Computed values

Compound; Space group; System; Theory; Result
rhombohedral titanium mercury selenide TiHgSe2; R3m, No. 160; -; PBEsol+DMFT; "largest paramagnetic-state d-shell local moment at long times 0.073 μB; largest instantaneous d-electron local moment 1.495 μB; quasiparticle mass enhancement 1.077"
trigonal titanium manganese telluride TiMnTe4; P-3m1, No. 164; +1.5% shear strain between [11-20] and [0001]; PBEsol+DMFT; "largest paramagnetic-state d-shell local moment at long times 3.089 μB; largest instantaneous d-electron local moment 3.323 μB"
cubic cobalt silicide Co3Si; Pm-3m, No. 221; +1.5% biaxial strain in the (111) plane, other dimensions held; PBEsol+DMFT; "largest paramagnetic-state d-shell local moment at long times 0.545 μB; largest instantaneous d-electron local moment 1.518 μB; quasiparticle mass enhancement 1.948"
orthorhombic Mn-In-Cd compound MnInCd; Pmmm, No. 47; on the lattice of MnInAl; PBEsol+DMFT; "largest paramagnetic-state d-shell local moment at long times 2.360 μB; largest instantaneous d-electron local moment 2.835 μB"